DFT-LDA run on Na4H2O2BrCl (Pm) finished: energy of mixing from Na2HOBr and Na2HOCl in the P21/m structure = 3.286 meV/atom